Computed values

BeMgTe2(103) surface in I-42d, no. 122 | r2SCAN+rVV10 | specific surface energy 0.61 J m⁻²
SrI2 in Pbca, (110) surface | r2SCAN | specific surface energy 0.21 J m⁻²
Ni3GeS5 in R-3m, no. 166 | r2SCAN+rVV10 | cell volume per atom 16.0 Å³/atom
Mn2Pd3S6 in P-3m1 | r2SCAN | magnetic moment per atom 0.00 μ_B/atom